LaYMg4Cd2 [P4/mmm]
functional: HSE12
elastic constant C33: 65.87 GPa
elastic constant C44: 36.66 GPa
formation energy referenced to the P4/mmm phases of LaYCd6 and LaYMg6: 15.32 meV/atom
ν_H: 0.239
aggregate compressional wave velocity V_P: 4.179 km s⁻¹
transverse sound velocity v_t of the polycrystalline aggregate: 2.448 km s⁻¹

B2Co5Ni [Pmn2_1]
functional: HSEsol
density of states within about 0.4 eV of the Fermi energy: 0.236 states/eV per atom
electron spin polarization in an energy window around E_F: -18.24 %
highest spin moment of any atom: 1.876 Bohr magnetons

Ga2Ge2O7(010) slab [P2_1/c], 9.7-Å-thick slab
functional: HSE06
ionization potential (IP): 8.94 eV

CaRh5Y4 [P4/mmm]
functional: PBEsol
density of states within about 0.2 eV of the Fermi energy: 0.442 states/eV per atom
Hill-averaged shear modulus G_H: 37.71 GPa
Hill Young's modulus E_H: 101.2 GPa
elastic constant C11: 154.1 GPa
elastic constant C12: 90.02 GPa
elastic constant C13: 80.06 GPa

SrMg2P2O8 [P-3], (10-11) surface, 3.9 Å film
functional: HSE06
calculated band gap: 5.63 eV

Ag5Cu3 [Pmm2], Cu-site Li (Li_Cu) (site 2 of 2), 1 out of 12
functional: PBEsol
density of states within about 0.4 eV of the Fermi energy: 0.277 states/eV per atom

Ba2CuO6Po [Fm-3m], neutral vacancy on the Po sublattice (V_Po), 40-atom cell, μ_i = μ_i(pure element)
functional: PET-MAD-S 1.6 (machine-learned potential)
formation energy: 7.22 eV

Cr3Ta4 [P6/mmm]
functional: SCAN
density of states within about 0.4 eV of the Fermi energy: 0.817 states/eV per atom